Simulation summary

α-cristobalite SiO<sub>2</sub>(101) surface with 4.9 single silanol groups per nm², band of the Si-O stretch of O bonded to Ru and Si (one mode per cell) at the reacting site before the step O-Ru(C5H5)* + HCOOH → O-Ru(O2CH)* + CpH (earlier: RuCp2 binds at O-H and loses Cp as CpH), A<sub>cell</sub> = 1.6 nm² / DFT-PBEsol (remark: such values missed their lab check in r2SCAN+rVV10) / harmonic wavenumber 991 cm-1
carbon (C) in Fd-3m, C-site Si at a full 60° dislocation, Burgers vector 1/2⟨110⟩, line along ⟨110⟩, glide plane (111), core structure: glide set, with a 5/7 ring and its core atoms paired along the line, one defect per 10.1 Å of line / DFT (r2SCAN) (remark: this method missed its lab check in Si) / binding energy to the dislocation (positive if they attract, Fermi level 0.06 eV above the valence band) 4.02 eV / binding energy to the dislocation (positive if they attract, Fermi level 3.38 eV above the valence band) 4.45 eV
clean GaN(0001) with N adatoms, strained by −1.5% in its plane, reaction 2 N (adatoms) → N2(g) (desorption of a group V dimer) at two adatoms in neighbouring hollows (bare N and bare N), not counting the cost of moving one adatom there from the 2×2 pattern, 1.02 nm² cell / HSE06-D3(BJ)//r²SCAN+rVV10 (remark: not checked against measurements; a spin crossing wasn't calculated; a structure isn't fully relaxed; its electronic state is in doubt; the forward barrier counts from a state in which a bond has already changed; the path was followed in a higher electronic state) / activation barrier (from an intermediate) 3.11 eV
amorphous In-Ga-Zn oxide (In:Ga:Zn = 5:1:6), O atom (bonded to 2 In and 1 Zn; 2.44 Å from the defect) at an O vacancy holding one H (charge -1; as H on metal; the missing O was bonded to 3 In and 1 Ga; nearest metals In at 2.2 Å, In at 2.6 Å, Ga at 2.7 Å, In at 2.8 Å and In at 3.3 Å) / HSE06 on r²SCAN geometries (remark: such values missed their lab check; a learned potential made the glass; it may ionize in a larger cell; metals trap two of the electrons, and in HSE06 such forms are almost never as stable as charge +1) / quadrupole coupling C_Q of ¹⁷O 2.69 MHz
Cl substituting for Si at the (101) twin boundary in C54 TiSi2, 1.24 solute atoms per nm², with a the shortest axis and c the longest / RPBE (remark: not checked against measurements; the solute's site lies off the boundary plane) / segregation energy from the same sort of site in bulk TiSi2 (negative if bound) (most stable site) 0.01 eV
rock salt ZnO with In on 12.5% of the cation sites and compensating vacancies on 6.25% of the cation sites, stress-free, one quasi-random Zn39In6O48 cell / HSE06 on r²SCAN+rVV10 geometries (remark: the same calculation in r2SCAN+rVV10 missed its lab check) / energy relative to the wurtzite phase 145.3 meV per formula unit
monoclinic ZrO2 in P21/c, Ge on Zr's site next to Mg on Zr's site, charge -1, spin 1/2, about C1 symmetry, nucleus: Zr with 7 O at 2.04 to 2.29 Å, 6.69 Å from the atom with the most spin / DD-PBE0 on HSE06 geometries (remark: this charge is never the stable one; the isotropic part is numerically unsure by about 3 MHz; the isotropic part lacks core polarization) / isotropic ⁹¹Zr hyperfine coupling a -1.15 MHz
gallium monoarsenide (GaAs), arsenic vacancy next to an interstitial hydrogen atom, total spin moment of 0 μB in the +2 charge state and 1 μB in the +1 charge state, with a metastable structure in the +1 charge state / HISS (remark: one charge is never the lowest (negative U); other motions may carry the capture; such barriers missed their lab check, and real ones can be far lower) / Marcus capture barrier (electron capture at charge +2) 0.02 eV
parallel-plate capacitor of wurtzite-type Al<sub>0.67</sub>Sc<sub>0.33</sub>N(0001) with both Pt(111) plates grounded, 8 cation planes thick, ordered alloy with zigzag chains of the rarer cation, fcc Pt strained to fit the film, abrupt single-domain model, with Mo in place of the metal of the electrode's first plane at its top interface, at the bottom electrode / r²SCAN+rVV10 (remark: this method missed its lab check; an electrode reconstructed; includes any change in the interface's bonding) / change in the electron barrier on polarization switching (pointing away from the electrode minus toward it) -0.47 eV / effective screening length -0.019 Å
cubic BAs in F-43m, interstitial P, charge +1 / HSE06 (partly with r²SCAN force constants) + T-matrix (remark: not checked against measurements; from a small supercell, whose images affect the defect strongly) / lowest resonant phonon-scattering frequency (sharp or broad, from the scattering phase shifts) 2.0 THz
monoclinic hafnium(IV) oxide, carbon dopant on an oxygen site next to a lanthanum dopant on a hafnium site, O site with 4 Hf ligands, mean bond length 2.20 Å, net spin moment 0 μB when the charge is -1 and 1 μB when it is -2, metastable geometry at charge -1 / DD-r²SCAN (remark: a lower electronic state was found; such barriers missed their lab check, and real ones can be far lower) / classical capture barrier from the configuration-coordinate curves (electron capture at charge -1) 2.14 eV / Marcus capture barrier (electron capture at charge -1) 2.09 eV
amorphous 2:1:3 indium-gallium-zinc oxide, Zn atom (bonded to 4 O; 2.67 Å from the defect) at an O vacancy holding two H (charge 0; as two H on metals; the missing O was bonded to 3 In and 1 Zn; nearest metals In at 2.0 Å, Zn at 2.3 Å, In at 2.5 Å, In at 2.5 Å and Zn at 2.6 Å) / DFT (r2SCAN) (remark: not checked against measurements; a learned potential made the glass; with the core hole its sign may differ) / initial-state Zn 1s binding-energy shift (relative to its element's mean in the defect-free film) 0.02 eV / initial-state Zn 1s binding-energy shift (relative to the same atom without the defect) 0.15 eV
amorphous 4:2:3 indium-gallium-zinc oxide, In atom (neighbours O at 2.07, 2.12, 2.13, 2.16 and 2.34 Å; nearest metal Zn at 3.11 Å; 5.35 Å from the defect) at an O vacancy holding one H (charge 0; as H on metal; the missing O was bonded to 3 In; nearest metals In at 2.1 Å, In at 2.2 Å, In at 2.3 Å, Ga at 3.0 Å and Zn at 3.4 Å) / HSE06 on r²SCAN geometries (remark: a learned potential made the glass; it may ionize in a larger cell; this form is never the stable one in HSE06) / net s spin on the atom (in its PAW sphere) 0.004 electrons / net p spin on the atom (in its PAW sphere) 0.000 electrons / net d spin on the atom (in its PAW sphere) 0.001 electrons
amorphous GaZnO_x (Ga/Zn = 2/1), Zn atom (bonded to 4 O; 3.89 Å from the defect) at interstitial H (charge -1; as H on metal; nearest metals Ga at 1.5 Å, Zn at 2.4 Å, Ga at 2.5 Å, Ga at 2.9 Å and Ga at 3.3 Å) / LAK on r²SCAN geometries (remark: such values missed their lab check; a learned potential made the glass; usually not the lowest form at this charge) / quadrupole coupling C_Q of ⁶⁷Zn 23.8 MHz
tin adatom on tantalum (110) / DFT-PBEsol (remark: the same calculation in r2SCAN+rVV10 missed its lab check on metal adatoms) / adsorption energy from the free atom (negative if bound) -4.409 eV
Si(100)(2×1) with 0.5 ML OH and 0.5 ML H paired on each dimer, with OH confined to one side of the row, C atom (in C6H18N3Sn; bonded to 3 H and N; one of 6 alike) of the adsorbed product of the step O-H* + Sn(NMe2)4 → O-Sn(NMe2)3* + HNMe2, coverage = 0.85/nm2 / r²SCAN+rVV10 (remark: the surface is metastable, as it has a lower form; the product may have lower forms) / shortest bond length C-H 1.09 Å / longest bond length C-H 1.10 Å / bond length C-N 1.45 Å / height above the adsorbate-free surface's top heavy atom 3.0 Å